DFT results

Q: What does r2SCAN give for Au on In's site in zinc-blende InP (F-43m) (charge -2) (remark: such values missed their lab check, which had only other elements; one k-point can split like atoms by about 0.3 eV)?
A: The P 2p core-electron binding energy shift ΔCEBE referenced to defect-free bulk (initial-state model, mean of 4 atoms at a distance of 2.4 Å from the defect centre) is -0.64 eV and the In 3d core-electron binding energy shift ΔCEBE referenced to defect-free bulk (initial-state model, mean of 11 atoms at a distance of 4.1 Å from the defect centre) is -0.58 eV.